Relaxed structures from a DFT study of the gas-phase addition Mo((CH3)3CN)2Cl2 + NH3 → Mo((CH3)3CNH)((CH3)3CN)(NH2)Cl2

They can include metastable forms and fragments. Learned potentials proposed many of the starting structures.

A free molecule (8 C, 2 Cl, 21 H, 1 Mo and 3 N atoms, singlet), relaxed in ωB97X-D3(BJ):
35
pbc="F F F"
Mo -1.584 0.29 0.936
C 1.896 -0.643 1.228
H 1.663 -1.331 2.054
H 1.387 -1.008 0.327
H 2.982 -0.664 1.043
C 1.441 0.778 1.571
C 1.73 1.74 0.413
H 2.807 1.766 0.185
H 1.189 1.426 -0.491
H 1.403 2.76 0.67
C 2.155 1.254 2.843
H 3.245 1.271 2.689
H 1.833 2.272 3.115
H 1.936 0.581 3.687
N -0.006 0.78 1.857
H -0.256 1.317 2.682
C 0.375 -0.479 -2.511
H 0.178 0.586 -2.711
H 0.492 -0.998 -3.475
H 1.322 -0.561 -1.958
C -0.781 -1.109 -1.726
C -0.496 -2.577 -1.381
H 0.448 -2.675 -0.824
H -0.416 -3.166 -2.308
H -1.306 -2.989 -0.762
C -2.104 -0.983 -2.497
H -2.039 -1.543 -3.442
H -2.323 0.069 -2.733
H -2.934 -1.389 -1.9
N -0.957 -0.396 -0.477
Cl -2.623 -1.678 1.585
Cl -2.763 1.338 2.832
N -2.487 1.69 -0.021
H -3.004 2.383 0.502
H -2.401 1.889 -1.005

The reactants' complex (8 C, 2 Cl, 21 H, 1 Mo and 3 N atoms, singlet), relaxed in ωB97X-D3(BJ):
35
pbc="F F F"
Mo -0.951 -1.154 -0.502
C -0.012 2.193 -1.478
H 0.255 3.258 -1.387
H -0.278 1.983 -2.525
H 0.866 1.583 -1.22
C -1.185 1.856 -0.549
C -2.427 2.675 -0.924
H -2.712 2.484 -1.97
H -3.275 2.405 -0.277
H -2.227 3.752 -0.807
C -0.811 2.088 0.919
H 0.069 1.486 1.188
H -0.579 3.151 1.092
H -1.641 1.794 1.579
N -1.516 0.449 -0.736
C 1.608 -1.063 2.414
H 2.558 -1.188 2.957
H 0.904 -1.843 2.741
H 1.179 -0.084 2.676
C 1.853 -1.163 0.902
C 2.76 -0.027 0.41
H 2.338 0.953 0.676
H 2.873 -0.075 -0.684
H 3.757 -0.112 0.869
C 2.446 -2.529 0.532
H 3.442 -2.654 0.987
H 2.541 -2.62 -0.561
H 1.791 -3.338 0.891
N 0.568 -1.048 0.258
Cl -0.096 -1.893 -2.583
Cl -2.082 -2.021 1.388
N -2.796 -2.204 -1.461
H -2.698 -3.214 -1.444
H -3.634 -1.962 -0.942
H -2.885 -1.914 -2.429
